Computed values

Crystal, Symmetry, System, Theory, Remark, Result
amorphous In-Ga-Zn oxide (In:Ga:Zn = 1:3:6), -, "O atom (bonded to 1 In, 1 Ga and 2 Zn; 2.40 Å from the defect) at interstitial H (charge -1; as a hydroxyl; nearest metals Zn at 2.4 Å, In at 2.6 Å, Ga at 2.6 Å, Ga at 2.6 Å and Zn at 2.7 Å)", r2SCAN meta-GGA, "such values missed their lab check; a learned potential made the glass; metals trap two of the electrons, and in HSE06 such forms are almost never as stable as charge +1", ¹⁷O quadrupole coupling C_Q (eQV_zz/h) 2.40 MHz; asymmetry parameter of the nuclear quadrupole interaction 0.80
Cl substituting for Cu at the Σ5 (210)[001] symmetric tilt grain boundary in fcc Cu, -, "one Cl atom per 0.14 nm² of boundary, pulled along its normal at 0 K with the lateral lattice held, 30-site bicrystal 3.6 Å across at its narrowest with boundaries 12 Å apart, strain counted from the clean bicrystal's length, tension positive", DFT (PBEsol), -, tensile stress at 18% strain 3.2 GPa; tensile stress at 21% strain 4.6 GPa; tensile stress at 24% strain 7.8 GPa; tensile stress at 27% strain 10.6 GPa; tensile stress at 30% strain 12.8 GPa; tensile stress at 33% strain 14.6 GPa
InGaZnO4 with an amorphous structure, -, "O atom (bonded to 1 In, 1 Ga and 1 Zn; 3.94 Å from the defect) at an O vacancy (charge +2; the missing O was bonded to 4 Zn; nearest metals Zn at 2.3 Å, Zn at 2.4 Å, Zn at 2.4 Å, Zn at 3.3 Å and Zn at 3.4 Å)", r2SCAN meta-GGA, "not checked against measurements; a learned potential made the glass; without the cell's charged background, about 0.2 eV higher per unit of positive charge; with the core hole its sign may differ", "initial-state O 1s binding energy relative to the average for oxygen in the defect-free film -0.58 eV; O 1s BE shift (initial state only, same atom, defective minus pristine) 0.15 eV"
"bare WC(0001), ending in W", -, "recoil ejection of W from the surface, kick along the outward normal to the W atom, which has 3 W-C bonds to the surface and is outermost, 0.88 nm² cell at 0 K", r²SCAN+rVV10 on r²SCAN geometries, not checked against measurements; the free atom's calculated spin isn't the real one's, unrelaxed removal energy of neutral W (all atoms fixed) 12.75 eV
diamond cubic Si, "Fd-3m, cubic", "Zn-Cu pair (Zn_Si–Cu_i), net spin 2 μB at charge +1 and 1 μB at charge 0", r2SCAN meta-GGA, the spin is unsure; one charge would lose its carrier to a band; depends on the cell's size; such values missed their lab check, "relaxation energy in charge state +1, from the equilibrium geometry of charge state 0 0.02 eV; Huang–Rhys factor S for relaxation in charge state +1 from the geometry of charge state 0 1.4; 1D effective phonon energy ħΩ, charge +1, +1/0 CCD 16 meV; relaxation energy in charge state 0, from the equilibrium geometry of charge state +1 0.02 eV; Huang–Rhys factor S for relaxation in charge state 0 from the geometry of charge state +1 1.2; 1D effective phonon energy ħΩ, charge 0, +1/0 CCD 18 meV"
(101) surface of α-cristobalite SiO2 with 4.9 Q³ silanols/nm², -, "band of the bend of CH bonded to two C (mixed with the C-C stretch of CH bonded to two C; O-C stretch of CH3 bonded to O; the 3rd highest in wavenumber of 8 such; one mode per cell) at the reacting site after the step O-H* + SiPh(OMe)3 → O-SiPh(OMe)2* + MeOH, 1.6 nm² cell", rev-vdW-DF2, not checked against measurements; the product may have lower forms, infrared band strength per cell for out-of-plane polarisation 140 km/mol
baddeleyite-type HfO2, -, "Fe atom occupying a Hf lattice site, charge -2, 4 unpaired electrons", r2SCAN meta-GGA, -, Fe–O distance (4th nearest O atom) 2.21 Å; Fe–O stretching force constant for the 4th nearest O atom 0.5 eV/Å²; Fe–O distance (5th nearest O atom) 2.30 Å; Fe–O stretching force constant for the 5th nearest O atom -0.4 eV/Å²; Fe–O distance (6th nearest O atom) 2.30 Å; Fe–O stretching force constant for the 6th nearest O atom -0.3 eV/Å²
SiH2I2 on freestanding 1L-WSe2, -, "coverage 0.66 per nm², intact", RPBE-D3//r²SCAN+rVV10, not checked against measurements, "energy of adsorption, negative when adsorption is favorable -0.56 eV"
Pd2Si, "P-62m, hexagonal", "Nb atom occupying a Pd lattice site, the lowest of the inequivalent sites", optB86b-vdW on r²SCAN geometries, not checked against measurements, dissolution energy of Nb with elemental bulk Nb and Pd as reference states 0.91 eV
CdMg3Te4, "P-43m, cubic", "interstitial Pt, an ordered alloy", G0W0@r²SCAN + r²SCAN+rVV10 relaxation energies, "a lower state may be missing; spin-orbit coupling matters here, and is left out; less sure for a partly filled d or f shell; a charge may not be stable; the host's gap may be too narrow; not converged with the cell's size; not checked against measurements", charge-state transition level (2+/+) referenced to the VBM 0.31 eV; charge-state transition level (0/-) referenced to the VBM 3.12 eV; charge-state transition level (-/2-) referenced to the VBM 3.02 eV
Cl diffusion along the Σ5 (310)[001] symmetric tilt grain boundary in fcc Rh, -, -, DFT (PBEsol), the same calculation in r2SCAN missed its lab check, relative stability of substitutional Cl (energy above the lowest-energy Cl state there) 0.00 eV; E(Cl_Rh + V_Rh pair) − E(most stable Cl state there) 0.61 eV; energy of interstitial or interstitialcy Cl above the most favourable Cl configuration there 0.23 eV
reaction Zr(N(CH3)2)4(g) → Zr(s) + 4 CH3NCH2(g) + 2 H2(g), -, -, RPBE//rev-vdW-DF2, "this method missed its lab check, putting depositions too far uphill", reaction energy from total electronic energies 5.65 eV; reaction free energy at 200 °C with each gas at 1 bar 1.64 eV; reaction free energy at 300 °C with each gas at 1 bar 0.95 eV; reaction free energy at 400 °C with each gas at 1 bar 0.25 eV
hydroxylated alpha-Al2O3 (0001) surface with 15.3 bridging OH groups per square nanometre, -, "reaction O-H* + Mn(iPr-amd)2 → O-Mn(iPr-amd)* + HiPr-amd (first ligand exchange; iPr-amd = N,N'-diisopropylacetamidinato), 1.37 nm² cell", transition-state theory on ωB97M-V//r²SCAN+rVV10, r2SCAN+rVV10 missed its lab check on barriers; crowded by its periodic images; the products lie above the transition state, "log10[k(100 °C)/s⁻¹], starting from the adsorbed state 9.4; log10[k(200 °C)/s⁻¹], starting from the adsorbed state 10.2; log10[k(300 °C)/s⁻¹], starting from the adsorbed state 10.6; log10[k(400 °C)/s⁻¹], starting from the adsorbed state 11.0"
"one Ar atom on free-standing monolayer h-BN with a 16-atom hole (four rings, fused as in pyrene) whose 10 rim atoms each carry one H", -, "the relaxed defect's two sides differ, and one is called the upper, in its physisorption well on the way in from above", HSE06-D3(BJ) on r²SCAN+rVV10 geometries, -, theoretical band gap at Γ for a periodic sheet of 122 atoms 5.78 eV
W, "Pm-3n, cubic", "diffusion of interstitial I, under 1 bar each of HI and H2, as if the solution stayed dilute and no compound formed", r²SCAN+rVV10 + harmonic transition-state theory on rescaled r²SCAN geometries and vibrations, "not checked against measurements; the small cell strains the interstitial, raising its energy; the small cell strains the saddle, raising its energy", common logarithm of the permeability coefficient in atoms per metre per second at 100 °C -156.8; common logarithm of the permeability coefficient in atoms per metre per second at 400 °C -79.6; common logarithm of the permeability coefficient in atoms per metre per second at 800 °C -43.8
an O dangling bond (backed by one Si) near the interface of SiO2 on the polar faces of 4H-SiC, -, "3.3 Å into the amorphous SiO2 from interface 1, the Si face, (0001), of 4H-SiC against SiO2, total charge +1, reaction: among the atoms of O-H + H on an anion, a step that breaks Si-C, O-H and O-H and forms C-H and O-H", HISS, one path at one site in one model; an end point may not be fully relaxed; the same calculation in HSE06 missed its lab check, "reaction energy, ΔE -1.05 eV"
Mg at the Σ19 (331)[1-10] symmetric tilt CSL boundary in fcc Al, -, "substituting for Al, 5.75 solute atoms per nm²", r2SCAN meta-GGA, -, shortest Mg-Mg contact 2.82 Å; closest Mg-Al approach 2.99 Å; expansion normal to the boundary relative to the clean boundary 0.26 Å
bare (110)-oriented molybdenum surface, -, "F atom (bonded to C, and to Mo of the surface) of intact adsorbed CH3F, coverage 0.89 per nm²", PBEsol ΔSCF on r²SCAN+rVV10 geometries, "its lab check passed, but had no case like this", "F 1s core-level binding energy (CLBE, Fermi-level reference, aligned to one measured peak) 686.79 eV"
F-terminated bixbyite Y2O3(111) (3.1 F nm⁻²), -, "ligand transfer F* + SiCl2(CH3)2 → Cl* + SiFCl(CH3)2, which hands Cl to a top Y atom (originally bonded to 3 O and 3 F), 1.94 nm² cell", r²SCAN+rVV10, not checked against measurements; the reagent may bind far more strongly at the surface's O, energy of adsorption before the reaction step (negative if bound) -0.77 eV
F in fcc Ir (at the Σ3 (112)[1-10] STGB), -, "substituting for Ir, 2.76 solute atoms per nm²", r²SCAN + Landauer transport, this method missed its lab check on pure metals' clean boundaries; may not be converged, segregation-induced change in GB specific resistance 0.137 fΩ m²; AR 0.712 fΩ m²; mean electron reflectivity 58.7 %; Landauer conductance divided by cross-sectional area 0.8247 ×10¹⁵ S/m²
wurtzite Zn0.67Mg0.33O with S on 2.08% of the anion sites, -, "stress-free, one quasi-random Zn32Mg16O47S cell, uniform polarization reversal through the layered hexagonal structure", DFT (PBEsol), the same calculation in r2SCAN+rVV10 missed its lab check; real films switch at far lower fields, "intrinsic coercive field from the maximum slope of the switching path, forward 12.8 MV/cm; intrinsic switching field from the maximum slope of the energy path, backward 11.9 MV/cm"
wurtzite AlN, -, "Ge-vacancy pair (Ge_Al–V_N), charge -1, spin 1/2, about Cs symmetry, nucleus: Al with 4 N at 1.86 to 1.90 Å, 5.27 Å from the atom with the most spin, mean of 2 alike", DD-PBE0 on HSE06 geometries, "this charge is never the stable one; rough, as it's sensitive to the k-mesh; the isotropic part lacks core polarization", ²⁷Al Fermi contact coupling A_iso 14.9 MHz; ²⁷Al dipolar hyperfine coupling b (A∥ = a_iso + 2b) 1.56 MHz
anatase TiO2, -, "vacancy-H pair (V_O–H_i), charge +1, C2v symmetry, local vibrational mode: the highest of 2", r2SCAN meta-GGA, the H fills the vacancy, ω_harm 1296 cm-1; harmonic wavenumber for a supercell of 72 lattice sites with single-k-point sampling 1294 cm-1; harmonic frequency with the defect's H replaced by D 953 cm-1
borosilicate glass with four B to 15 Si (modelled as Si30B8O72), -, "one triplet O2 molecule, at one cell's bottleneck, in a ring of 8 Si, 2 B and 10 O atoms, centred 1.85 Å from the nearest atom of the undisturbed glass, closest contact O to O 2.44 Å", rev-vdW-DF2 on r²SCAN+rVV10 geometries, not checked against measurements; the glass is a bond-switching model; the search can miss sites where the gas takes an electron or reacts, "activation energy of permeability (peak of the lowest-barrier path across the glass, gas-phase reference) 0.98 eV; bottleneck energy of the easiest diffusion path through the glass, relative to the most stable site 1.25 eV"